Computed values

With BEEF-vdW on rescaled rev-vdW-DF2 geometries, we obtain for O in place of one Co atom 4.1 Å below the Al/Co-terminated CoAl(110) surface (O relaxes off the site) (remark: the same calculation in rev-vdW-DF2 missed its lab check on pure metals) an E_f(O_Co) referenced to H2O(g) − H2(g) and to FM bulk Co of 1.97 eV.

Calculations on In-doped Pd(111) (one substitutional dopant, site 4.5 Å below the surface) with rev-vdW-DF2 (remark: this method missed its lab check on pure metals) yield an In-on-Pd defect formation energy E_f (chemical potentials: gas-phase InH3 − 3/2 H2 for In, elemental solid for Pd) of -4.03 eV.

Calculations on Hf in place of one Rh atom 0.7 Å below the stepped Rh(211) surface with r²SCAN+rVV10 on rescaled rev-vdW-DF2 geometries (remark: the same calculation in rev-vdW-DF2 missed its lab check on pure metals; the slab may have a lower magnetic state) yield a Hf-for-Rh substitution energy vs. solid hafnium and rhodium of -3.03 eV and an energy of the impurity at this site relative to the same kind of site 4.5 Å deep (negative means more stable here) of -0.65 eV.

With RPBE on rescaled rev-vdW-DF2 geometries, we obtain for Ru in place of one Nb atom 3.3 Å below the Si-terminated NbSi2(10-12) surface (remark: the same calculation in rev-vdW-DF2 missed its lab check on pure metals) a Ru-for-Nb substitution energy vs. solid ruthenium and niobium of 0.43 eV and an energy of the impurity at this site relative to the same kind of site 4.1 Å deep (negative means more stable here) of -0.24 eV.

Calculations on Zn-doped Cu(111) (one substitutional dopant, site 4.1 Å below the surface) with BEEF-vdW on rescaled rev-vdW-DF2 geometries (remark: the same calculation in rev-vdW-DF2 missed its lab check on pure metals) yield a Zn-for-Cu substitution energy vs. solid zinc and copper of -0.21 eV.

With r²SCAN+rVV10 on rescaled rev-vdW-DF2 geometries, we obtain for Si-terminated C54-TiSi2(111) with one Ti atom 4.7 Å below the surface replaced by Ge (axes a < b < c) (remark: the same calculation in rev-vdW-DF2 missed its lab check on pure metals; the clean surface is partly reconstructed) a Ge-for-Ti substitution energy vs. solid germanium and titanium of 4.73 eV.

Calculations on As in place of one Ti atom 4.2 Å below the TiN(100) surface with rev-vdW-DF2 (remark: this method missed its lab check on pure metals) yield an As-on-Ti defect formation energy E_f (chemical potentials: gas-phase AsH3 − 3/2 H2 for As, elemental solid for Ti) of 5.99 eV.

Calculations on Ni/Si-terminated NiSi(111) with one Ni atom 0.3 Å below the surface replaced by N (axes b < a < c, N relaxes off the site) with r²SCAN+rVV10 on rescaled rev-vdW-DF2 geometries (remark: the same calculation in rev-vdW-DF2 missed its lab check on pure metals) yield an incorporation energy of N in place of Ni (N supplied by gaseous NH3 minus 3/2 H2, removed atom added to the ferromagnetic Ni crystal) of 1.14 eV and an energy of the impurity at this site relative to the same kind of site 4.0 Å deep (negative means more stable here) of -1.31 eV.

With RPBE on rescaled rev-vdW-DF2 geometries, we obtain for N_Si in TiSi(210) (top surface layer, Si/Ti-terminated) (axes b < c < a) (remark: the same calculation in rev-vdW-DF2 missed its lab check on pure metals) a N-on-Si defect formation energy E_f (chemical potentials: gas-phase NH3 − 3/2 H2 for N, elemental solid for Si) of 1.10 eV and an energy of the impurity at this site relative to the same kind of site 5.0 Å deep (negative means more stable here) of -0.72 eV.

Calculations on substitutional ruthenium on an nickel site in a-Ni55W45 (mean over sites) with r²SCAN (remark: not checked against measurements; a learned potential made the glass) yield an E_sub (vs. bulk Ru and bulk Ni) of 0.11 eV.

Calculations on Ru substituting for one Cu atom at a depth of 3.5 Å in Al-terminated θ-CuAl2(001) with rev-vdW-DF2 (remark: this method missed its lab check on pure metals) yield a Ru-for-Cu substitution energy vs. solid ruthenium and copper of -0.96 eV.

With BEEF-vdW on rescaled rev-vdW-DF2 geometries, we obtain for substitutional O at a top-layer Si site of the Si-terminated ZrSi2(021) surface (axes c < a < b, O relaxes off the site) (remark: the same calculation in rev-vdW-DF2 missed its lab check on pure metals) an energy to replace one silicon atom with oxygen, using gaseous H2O minus H2 as the source and solid silicon as the sink of -0.99 eV and an energy of the impurity at this site relative to the same kind of site 5.6 Å deep (negative means more stable here) of -2.37 eV.

Calculations on Cl substituting for one Ni atom at a depth of 3.8 Å in Si-terminated NiSi2(111) (Cl relaxes off the site) with RPBE on rescaled rev-vdW-DF2 geometries (remark: the same calculation in rev-vdW-DF2 missed its lab check on pure metals) yield a formation energy of substitutional Cl on the Ni site, with μ_Cl from gas-phase HCl − ½ H2 and μ_Ni from ferromagnetic bulk Ni of 5.69 eV.

With r²SCAN+rVV10 on rescaled rev-vdW-DF2 geometries, we obtain for Sb substituting for one Ir atom at a depth of 3.5 Å in Si-terminated IrSi(011) (axes b < a < c) (remark: the same calculation in rev-vdW-DF2 missed its lab check on pure metals; a whole plane shifted sideways, so it may depend on the slab's size; metastable, as a structure with a displaced host atom lies lower) a Sb-on-Ir defect formation energy E_f (chemical potentials: gas-phase SbH3 − 3/2 H2 for Sb, elemental solid for Ir) of 1.45 eV.

Calculations on substitutional molybdenum on an tantalum site in a-Ir45Ta55 (mean over sites) with PBEsol on r²SCAN geometries (remark: not checked against measurements; a learned potential made the glass; only 2 sites gave a value) yield an E_sub (vs. bulk Mo and bulk Ta) of 0.16 eV.

Calculations on Ag in place of one Si atom 1.9 Å below the Si-terminated TaSi2(10-12) surface with r²SCAN+rVV10 on rescaled rev-vdW-DF2 geometries (remark: the same calculation in rev-vdW-DF2 missed its lab check on pure metals) yield an Ag-for-Si substitution energy vs. solid silver and silicon of 2.67 eV and an energy of the impurity at this site relative to the same kind of site 4.2 Å deep (negative means more stable here) of 0.16 eV.

Calculations on substitutional iridium on an tantalum site in a-Ir45Ta55 (mean over sites) with r²SCAN (remark: not checked against measurements; a learned potential made the glass; only 2 sites gave a value) yield an E_sub (vs. bulk Ir and bulk Ta) of -0.60 eV.

With r²SCAN+rVV10 on rescaled rev-vdW-DF2 geometries, we obtain for P in place of one Si atom 0.6 Å below the Si-terminated hexagonal MoSi2(10-11) surface (remark: the same calculation in rev-vdW-DF2 missed its lab check on pure metals) a P-on-Si defect formation energy E_f (chemical potentials: gas-phase PH3 − 3/2 H2 for P, elemental solid for Si) of -0.57 eV and an energy of the impurity at this site relative to the same kind of site 4.5 Å deep (negative means more stable here) of -0.71 eV.

Calculations on Ru/Si-terminated CsCl-type RuSi(110) with one Ru atom replaced by W at a depth of 4.2 Å with r²SCAN+rVV10 on rescaled rev-vdW-DF2 geometries (remark: the same calculation in rev-vdW-DF2 missed its lab check on pure metals) yield a W-for-Ru substitution energy vs. solid tungsten and ruthenium of 2.02 eV.

With PBEsol on r²SCAN geometries, we obtain for substitutional copper on an ruthenium site in a-Ru50Ti50 (mean over sites) (remark: not checked against measurements; a learned potential made the glass) an E_sub (vs. bulk Cu and bulk Ru) of 0.42 eV.

With r²SCAN+rVV10 on rescaled rev-vdW-DF2 geometries, we obtain for As-doped Ru(10-10) (one substitutional dopant, site 3.0 Å below the surface) (remark: the same calculation in rev-vdW-DF2 missed its lab check on pure metals) an As-on-Ru defect formation energy E_f (chemical potentials: gas-phase AsH3 − 3/2 H2 for As, elemental solid for Ru) of 0.48 eV and an energy of the impurity at this site relative to the same kind of site 4.6 Å deep (negative means more stable here) of 0.23 eV.

With BEEF-vdW on rescaled rev-vdW-DF2 geometries, we obtain for the Br_Ni substitutional defect 3.8 Å beneath the Ni-terminated (100) surface of δ-Ni2Si (axes b < a < c, Br relaxes off the site) (remark: the same calculation in rev-vdW-DF2 missed its lab check on pure metals; the clean slab may be magnetic) a formation energy of substitutional Br on the Ni site, with μ_Br from gas-phase HBr − ½ H2 and μ_Ni from ferromagnetic bulk Ni of 4.78 eV.

Calculations on the Si-terminated Mo3Si(110) surface with one Si atom at 3.2 Å depth replaced by Sn with RPBE on rescaled rev-vdW-DF2 geometries (remark: the same calculation in rev-vdW-DF2 missed its lab check on pure metals) yield a substitution energy referenced to solid α-Sn and solid Si of 1.83 eV.

Calculations on F substituting for one Si atom at a depth of 0.6 Å in Co/Si-terminated CoSi(100) (F relaxes off the site) with rev-vdW-DF2 (remark: this method missed its lab check on pure metals; the clean slab may be magnetic; metastable, as the impurity lies lower away from the site) yield a ΔE for host + HF(g) → host with F replacing one Si + ½ H2(g) + Si(s) of 1.92 eV.

Calculations on Ti-doped Mo(110) (one substitutional dopant, site 2.1 Å below the surface) with BEEF-vdW on rescaled rev-vdW-DF2 geometries (remark: the same calculation in rev-vdW-DF2 missed its lab check on pure metals) yield a Ti-for-Mo substitution energy vs. solid titanium and molybdenum of -0.88 eV and an energy of the impurity at this site relative to the same kind of site 4.4 Å deep (negative means more stable here) of -0.01 eV.

Calculations on the Si-terminated CoSi2(111) surface with one Si atom at 4.5 Å depth replaced by C with rev-vdW-DF2 (remark: this method missed its lab check on pure metals; the thin clean slab is slightly more stable with its upper planes slid; a whole plane shifted sideways, so it may depend on the slab's size; in this small cell a structure with slid planes lies lower) yield a ΔEf(C_Si) vs. CH4(g) − 2 H2(g) and solid Si of 3.92 eV.

With BEEF-vdW on rescaled rev-vdW-DF2 geometries, we obtain for As filling a single Rh vacancy 0.5 Å beneath the MnP-type RhSi(011) surface with Si termination (axes b < a < c, As relaxes off the site) (remark: the same calculation in rev-vdW-DF2 missed its lab check on pure metals; metastable, as the impurity lies lower away from the site) an As-on-Rh defect formation energy E_f (chemical potentials: gas-phase AsH3 − 3/2 H2 for As, elemental solid for Rh) of 1.00 eV.

Calculations on P substituting for one Ir atom at a depth of 4.4 Å in Al/Ir-terminated IrAl(110) with r²SCAN+rVV10 on rescaled rev-vdW-DF2 geometries (remark: the same calculation in rev-vdW-DF2 missed its lab check on pure metals) yield a P-on-Ir defect formation energy E_f (chemical potentials: gas-phase PH3 − 3/2 H2 for P, elemental solid for Ir) of 3.55 eV.

Calculations on Sc in place of one Al atom in the top plane of the Al/Sc-terminated Al3Sc(111) surface with r²SCAN+rVV10 on rescaled rev-vdW-DF2 geometries (remark: the same calculation in rev-vdW-DF2 missed its lab check on pure metals) yield a Sc-for-Al substitution energy vs. solid scandium and aluminum of 0.26 eV and an energy of the impurity at this site relative to the same kind of site 4.9 Å deep (negative means more stable here) of -0.57 eV.

Calculations on Hf placed in a single Ti vacancy 4.2 Å below the γ-TiAl(110) surface with Al termination (indices of the four-atom cell) with r²SCAN+rVV10 on rescaled rev-vdW-DF2 geometries (remark: the same calculation in rev-vdW-DF2 missed its lab check on pure metals; the slab may have a lower magnetic state) yield a Hf-for-Ti substitution energy vs. solid hafnium and titanium of 0.25 eV.

With rev-vdW-DF2, we obtain for Al in place of one Ti atom in the top plane of the Ti(0001) surface (remark: this method missed its lab check on pure metals; magnetic, but relaxed without spin) an Al-for-Ti substitution energy vs. solid aluminum and titanium of -1.33 eV and an energy of the impurity at this site relative to the same kind of site 4.5 Å deep (negative means more stable here) of -0.32 eV.

With rev-vdW-DF2, we obtain for O substituting for one Rh atom at a depth of 2.3 Å in Al/Rh-terminated RhAl(110) (O relaxes off the site) (remark: this method missed its lab check on pure metals; metastable, as the impurity lies over 1 eV lower away from the site) an energy to replace one rhodium atom with oxygen, using gaseous H2O minus H2 as the source and solid rhodium as the sink of 2.24 eV.